Calculated properties

aqueous cleavage of the Sn-O bond of Sn(OH)3-OZn(OH)(H2O)2 (a cluster model of an oxide of In, Ga, Zn or Sn, such as IGZO or ITO) by oxalic acid, 3 further explicit waters, etchant at 1 mol/L, a path on which the metal first binds the new group
functional: LC-ωPBE-D3(BJ)/SMD//B3LYP-D4
remark: this method missed its lab check; includes the metal's uptake of water; the metal may hold too few waters; forms with a further bridge, which can be much lower, were left out
product-complex free energy at 25 °C, referenced to the free reactants: -166.6 kJ mol⁻¹

Ge, phosphorus substitutional adjacent to an antimony substitutional (PGe–SbGe), at the measured lattice, charge 0, atom: Sb with 3 Ge at 2.62 to 2.63 Å, part of the defect
functional: HSE06 ΔSCF on r2SCAN geometries
remark: such values missed their lab check, which had only other elements; one k-point can split like atoms by about 0.3 eV
Sb 3d XPS chemical shift vs. Sb on the Ge site (q = +1): -0.93 eV

TiSi (titanium silicide) (Pnma), free-standing (100) slab, 2.93 nm thick,, 36 atomic layers, both faces Ti-terminated and cut 0.86 Å above the next Si layer
functional: RPBE on rescaled r2SCAN geometries
remark: this method missed its lab check on elements' work functions
WF: 2.80 eV

tetragonal PbTiO3 (P4mm), interstitial K
functional: DD-RSH-CAM
nearest-neighbour K–O distance, charge state +1: 2.41 angstrom
nearest-neighbour K–O distance, charge state 0: 2.42 angstrom

reaction Ir(MeCp)(cod)* → Ir(cyclo[C(CH2)CHCHCHCH])(cod)* + H* on Ir(111) precovered with 5.0 O per nm², 1.61 nm² cell, cod: 1,5-cyclooctadiene
functional: harmonic transition-state theory on optB88-vdW//rev-vdW-DF2
remark: the same calculation in rev-vdW-DF2 missed its lab check on clean surfaces' barriers; may be too fast, as any rise to the separated fragments isn't counted
log10 k_f(200 °C) in s⁻¹: 5.0
log10 k_f(300 °C) in s⁻¹: 6.4
log10 k_f(400 °C) in s⁻¹: 7.4

borosilicate glass with four B to 15 Si (modelled as Si30B8O72), one HF molecule, at one cell's bottleneck, in a ring of 6 Si, 1 B and 7 O atoms, centred 2.13 Å from the nearest atom of the undisturbed glass, closest contact H to O 1.59 Å
functional: transition-state theory on r2SCAN+rVV10
remark: not checked against measurements; the glass is a bond-switching model; one of the path's saddles is unconfirmed, so the barrier may be too low; uncertain by an order of magnitude or more; a real film may be far more permeable
log₁₀ gas permeability in mol·m/(m²·s·Pa), that cell, dilute limit, 200 °C: -15.5
log₁₀ gas permeability in mol·m/(m²·s·Pa), that cell, dilute limit, 400 °C: -15.3
log₁₀ gas permeability in mol·m/(m²·s·Pa), that cell, dilute limit, 900 °C: -15.1

cubic Y2O3 (Ia-3), Ca on Y's site next to Hf on Y's site, charge -1, spin 1/2, on the Y site with 6 O at a mean 2.28 Å and the Y site with 6 O at a mean 2.28 Å, about C1 symmetry, nucleus: O with 4 Y at 2.21 to 2.28 Å, 4.16 Å from the atom with the most spin
functional: r2SCAN on HSE06 geometries
¹⁷O quadrupole coupling constant: -0.91 MHz
spin density integrated over the atom's Voronoi cell: 0.061 electrons

Ar solute at the (10-11)[1-210] symmetrical tilt grain boundary in hcp Ru, one solute atom per 0.66 nm²
functional: r2SCAN
remark: not checked against measurements
FS segregation energy with the solute staying at the site exposed by cleavage, substitutional site in bulk Ru as zero (negative = bound): -7.65 eV

the gas-phase dissociative ionization e⁻ + BCl2(iPr-amd) → BCl2⁺ + iPr-amd + 2 e⁻, iPr-amd: N,N'-diisopropylacetamidinato
functional: r2SCAN-D4//ωB97X-D3(BJ)
remark: not checked against measurements
thermochemical onset at 0 K: 12.47 eV

amorphous SiO2 slab with an areal density of 4.1 OH per nm², etch step (*O)SiF3 + HF(g) + NH3(g) → *OH + NH3(g) + SiF4(g) (HF breaking the last Si-O back bond, with NH3 as the proton's relay; once the site has reacted with 2 HF), at a site where one Si atom starts bonded to F at 1.57, F at 1.57, F at 1.57, O at 1.59 Å, 1.45 nm² cell
functional: rev-vdW-DF2//r2SCAN+rVV10
remark: r2SCAN+rVV10 missed its lab check on barriers; a higher saddle may lie on the way; a lower path may exist; one patch of a glass that a learned potential made; one site of one small amorphous model; the saddle covers only a later part of the step; the saddle may be that of another motion; the surface is metastable, as it has a lower form
ΔE‡ relative to the adsorbed state: 1.02 eV
max_(i<j) (E_j − E_i) along the reaction path, including desorption: 1.69 eV

IrSi (iridium silicide) (Pnma), interstitial argon (Ar_{i}) diffusion, on the way Ar takes a site of Si and pushes that atom out, at the highest saddle for diffusion along [010], Ar next to 3 Ir and 4 Si, host Si displaced off the lattice sites
functional: r2SCAN
shortest Ar-Ir interatomic distance: 2.38 angstrom
shortest Ar-Si interatomic distance: 2.52 angstrom
Ar–vacancy distance (vacancy on the nearest ideal Si site): 1.09 angstrom

InGaZnO4 (amorphous, surface OH: 6.9 nm⁻²), band of the Ga-O stretch of OH bonded to Ga (mixed with the motion of the slab's own bonds; the higher in wavenumber of 2 such; one mode per cell) at the reacting site after the step O-H* + AlMe3 → O-AlMe2* + CH4, 1.2 nm² cell
functional: PBEsol
remark: such values missed their lab check in r2SCAN+rVV10; one small patch, and a learned potential made the glass; the product may have lower forms
harmonic frequency: 655 1/cm

Si(111) slab bearing a single chemisorbed OH on every top-layer atom, band of the O-H stretch of OH bonded to Si (3 modes per cell) at the reacting site after the step O-H* + SiMe3(NMe2) → O-SiMe3* + HNMe2, 1.2 nm² cell
functional: PBEsol
remark: not checked against measurements; an idealized termination; the product may have lower forms
IR band intensity per simulation cell (electric field along the surface normal): 83 km/mol

hafnon (HfSiO4), boron on the silicon site adjacent to an interstitial hydrogen atom (B_{Si}–H_{i}), charge 0
functional: r2SCAN
remark: such values missed their lab check
O 1s binding energy shift relative to defect-free bulk in the initial-state approximation (single atom 3.1 Å from the defect centre): -0.02 eV
Si 2p binding energy shift relative to defect-free bulk in the initial-state approximation (single atom 3.1 Å from the defect centre): 0.05 eV
O 1s binding energy shift relative to defect-free bulk in the initial-state approximation (single atom 3.7 Å from the defect centre): -0.07 eV
O 1s binding-energy shift from the defect-free crystal in the initial-state approximation (average of 2 atoms 3.8 Å from the defect center): -0.04 eV
O 1s binding energy shift relative to defect-free bulk in the initial-state approximation (single atom 4.0 Å from the defect centre): 0.10 eV
O 1s binding energy shift relative to defect-free bulk in the initial-state approximation (single atom 5.0 Å from the defect centre): -0.09 eV

non-crystalline Ga-Zn oxide of metal composition Ga:Zn = 5:1, Ga atom (with a share of the trapped electrons; neighbours O at 1.85, 1.87 and 1.89 Å; nearest metal Ga at 2.39 Å; 3.36 Å from the defect) at interstitial H (charge -1; as a hydroxyl; nearest metals Ga at 2.3 Å, Ga at 2.5 Å, Ga at 2.6 Å, Zn at 2.7 Å and Ga at 2.9 Å)
functional: LAK on r2SCAN geometries
remark: such values missed their lab check; a learned potential made the glass; metals trap two of the electrons
⁷¹Ga quadrupolar coupling constant C_Q: -19.7 MHz
asymmetry parameter η of the electric field gradient tensor: 0.10

perovskite-phase BaTiO3 with Nd occupying 6 of the Ba sites and Al occupying 6 of the Ti sites in 8 formula units, one quasi-random cell, stress-free, space group Ama2, pseudocubic axes a ≤ b ≤ c
functional: PBEsol
remark: not checked against measurements; its symmetry isn't settled; one mode may be slightly unstable; includes local shifts around the defects
mean polar off-centring of titanium along the a axis: 0.000 angstrom
average b-axis polar displacement of titanium atoms: 0.019 angstrom
mean Ti polar displacement ⟨u_c⟩: 0.019 angstrom
ionic polarization calculated from formal charges: 1.2 μC cm⁻²

pristine W(110), ordered monolayer of the thiol C11H25NS (R-SH → RS* + ½ H2, R = 11-aminoundecyl), 4.72 molecules per nm², 1 per cell
functional: rev-vdW-DF2
remark: not checked against measurements
energy of reaction per attached molecule starting from the unfunctionalised substrate and the gas (negative if downhill): -3.31 eV
ΔE_rxn per unit area (vs uncoated surface + gas, negative if exothermic): -15.6 eV/nm²
bare-substrate work function: 5.07 eV

first TS of acid hydrolysis of the Si–O bond of Si(OSiH3)(OH)2–OSiH3 (SiO2 cluster model) with H3O⁺ in aqueous solution, 4 further explicit waters, etchant at 1 mol/L, associative path; at this point: Si-O forms
functional: ωB97M-V/SMD//B3LYP-D4
Si(central)–O(leaving) Wiberg index: 0.68
partial charge on the central Si from IAO population analysis: 1.90 e
partial charge on the leaving oxygen from intrinsic atomic orbital analysis: -1.00 e
Wiberg bond index of the forming Si–O bond: 0.23

non-crystalline In-Zn oxide of metal composition In:Zn = 1:3, O atom (bonded to 5 Zn; to 4 Zn without the defect; 3.17 Å from the defect) at interstitial H (charge -1; as H on metal; nearest metals Zn at 1.6 Å, Zn at 2.4 Å, Zn at 2.4 Å, Zn at 2.7 Å and Zn at 3.2 Å)
functional: HSE06 on r2SCAN geometries
remark: such values missed their lab check; a learned potential made the glass; usually not the lowest form at this charge; includes a lasting rearrangement of the glass
C_Q(¹⁷O): 2.69 MHz

the reaction SiH2Cl2* → SiHCl2* + H* on Ni/Si-terminated NiSi(111) precovered with 2.6 PF3 per nm², 1.16 nm² cell
functional: rev-vdW-DF2
remark: not checked against measurements
energy of reaction with all species adsorbed separately: -1.31 eV

polar orthorhombic (Pca21) Hf0.5Zr0.5O2 with Ca on 6.25% of the cation sites and compensating vacancies on 3.12% of the O sites, (001) film at +2% biaxial strain, one quasi-random Hf15Zr15Ca2O62 cell, uniform polarization reversal with oxygen crossing the cation planes, through Pbcm
functional: r2SCAN
remark: not checked against measurements
energy barrier for polarization reversal: 158.7 meV per formula unit
energy of the switched state relative to the initial state, with the dopant sites unchanged: 1.3 meV per formula unit
spontaneous polarization P_s (half the switched charge along c): 67.9 μC cm⁻²

BaTiO3 perovskite with 1 Ca on Ti sites and 1 oxygen vacancy per 8 f.u., lowest arrangement found, stress-free, space group P1, pseudocubic axes a ≤ b ≤ c, single domain at 0 K and fixed strain
functional: PBEsol
remark: the same calculation in r2SCAN+rVV10 missed its lab check; functionals give different space groups; the cell is polar, so this may be a frozen ferroelectric's response
large-signal permittivity along a over ±1 MV/cm: 114
a-axis polarisation induced by a field of 1 MV/cm in the less polarisable sense: 9.13 μC cm⁻²
induced polarization along the a axis at 1 MV/cm for the softer field polarity: 10.95 μC cm⁻²

the reaction AlH(CH3)2* → AlH(CH3)* + CH3* on Al-terminated Al3Ti(110) precovered with 15.0 F per nm², 1.4 nm² cell
functional: harmonic transition-state theory on r2SCAN+rVV10//rev-vdW-DF2
remark: the same calculation in rev-vdW-DF2 missed its lab check on clean surfaces' barriers; the layer has a lower arrangement that the search missed; the barrier may be too high, as the path starts above the reactants' lowest state; the saddle has no imaginary mode on a rigid slab; the surface itself rearranges; the layer rearranges into a higher form than its reference, and a lower one may exist; may include a further rebuilding of the surface; the saddle is mainly another motion than the bond's breaking
log₁₀ of the reaction probability per gas-surface collision at 300 °C, without blocking by the layer: -11.2

reactant complex of the gas-phase ligand exchange Hf(N(CH3)2)4 + AlH(CH3)2 → HfH(N(CH3)2)3 + Al(N(CH3)2)(CH3)2, singlet
functional: PW6B95-D3(BJ)//ωB97X-D3(BJ)
remark: not checked against measurements
H(298 K) − ΣH(free reactants, 298 K): -126.9 kJ mol⁻¹

fluorine-terminated m-HfO2(-111) with a F surface density of 18.3 nm⁻², ligand transfer F* + TiCl4 → Cl* + TiFCl3, which hands Cl to a top Hf atom (originally bonded to 5 F and 3 O; already with 1 Cl in place of as many F), 1.31 nm² cell
functional: rev-vdW-DF2//r2SCAN+rVV10
remark: not checked against measurements; the ligand ends on another atom; the starting surface has a lower form; the surface is metastable, as it has a lower form
E(separated products) − E(most strongly bound state found): 0.86 eV

Al3O3N in non-crystalline form, reaction Al-O + HBr → Al-Br + H-O of one molecule with one Al-O bond, mean over 3 typical bonds
functional: rev-vdW-DF2 on r2SCAN+rVV10 geometries
remark: the same calculation in r2SCAN+rVV10 missed its lab check on reaction energies; a learned potential made the glass; the search is unsure in glasses with a metal; many such bonds gave no path; at some sites the attacked bond doesn't fully break; at some sites it includes a lasting rearrangement of the glass
ΔE_rxn (vs. free molecule + empty glass, negative = favourable): 3.47 eV

Si4O5N2/Si(001), N atom (bonded to 3 Si at 1.74 to 1.75 Å; 2.8 Å from the defect's centre; 1.4 Å into the amorphous Si4O5N2 from the interface) at a Si dangling bond (backed by three Si, a centre of the Pb family) with N in place of the Si (charge 0; 0.8 Å into the Si from the interface) in a stack
functional: HSE06 ΔSCF
remark: atoms' shifts narrowly missed their lab check; one small model of the interface
ΔE_B(N 1s) referenced to the average line position inside the a-Si4O5N2 layer without the defect: 0.02 eV

bilayer of H-WSeTe (Se-W-Te from the bottom) on H-WSeTe (Te-W-Se from the bottom) sliding from AbA BcB to AbA CaC stacking, sites lettered from the bottom, anions in capitals
functional: optB86b-vdW
remark: not checked against measurements
fixed lattice constant (a = a_monolayer): 3.410 angstrom
change in the vacuum-to-vacuum electric potential difference, top minus bottom: 139.7 mV
switchable 2D polarisation (half the magnitude of the change in vertical dipole per unit area): 0.618 pC/m
C11 (2D, monolayer): 109.8 N/m
C12 (2D, monolayer): 17.9 N/m

clean (-111)-oriented monoclinic ZrO2 surface, O atom (in C3H7O; bonded to C, and to Zr of the surface) of reacted Ti(OiPr)4 (split into C9H21O3Ti (on O and Zr) and C3H7O (on Zr)), coverage 0.56 per nm²
functional: r2SCAN ΔSCF on r2SCAN+rVV10 geometries
remark: not checked against measurements; other products may be lower
O 1s XPS chemical shift vs. O bonded to C and Ti in gaseous Ti(O-i-Pr)4: -1.09 eV
initial-state part of the O 1s shift (relative to O bonded to C and Ti in gaseous Ti(OiPr)4): -0.08 eV
final-state (screening) part of the O 1s shift (relative to O bonded to C and Ti in gaseous Ti(OiPr)4): -1.01 eV

zinc-blende Si0.5Ge0.5 (F-43m), interstitial fluorine atom adjacent to an interstitial oxygen atom (F_{i}–O_{i}), an ordered alloy, charge 0, spin 1/2, about Cs symmetry, nucleus: Ge with 4 Si at 2.40 Å, 3.83 Å from the atom with the most spin
functional: DD-PBE0 on HSE06 geometries
remark: this charge is never the stable one; sensitive to the k-mesh
spin density integrated over the atom's Voronoi cell: 0.043 electrons

amorphous In-Zn oxide (In:Zn = 1:1), O atom (of a hydroxyl; neighbours Zn at 1.99 Å (which has 4 O), Zn at 2.02 Å (5 O), Zn at 2.08 Å (4 O); H at 0.985 Å; 0.99 Å from the defect) at interstitial H (charge -1; as a hydroxyl; nearest metals In at 2.2 Å, Zn at 2.3 Å, Zn at 2.3 Å, Zn at 2.5 Å and Zn at 2.8 Å)
functional: r2SCAN
remark: not checked against measurements; a learned potential made the glass; it may ionize in a larger cell; metals trap two of the electrons, and in HSE06 such forms are almost never as stable as charge +1; without the cell's charged background, about 0.2 eV higher per unit of positive charge; with the core hole its sign may differ
O 1s binding energy shift in the initial-state approximation, relative to the O mean in the pristine film: 1.22 eV
initial-state contribution to the O 1s binding energy shift, referenced to the same atom with no defect present: 0.94 eV

reactant complex (RC) of the protolysis WO(OH)2Cl2(g) + H2O(g) → WO(OH)3Cl(g) + HCl(g), singlet
functional: ωB97X-D3(BJ)
r(W–Cl) of the scissile bond: 2.34 angstrom
W-Cl Mayer bond order (bond broken by the reaction): 1.01
r(H–O) of the scissile bond: 0.97 angstrom
H-O Mayer bond order (bond broken by the reaction): 0.95
r(W–O) for the bond made in the reaction: 2.45 angstrom
Mayer bond order of the new W–O bond made by the reaction: 0.26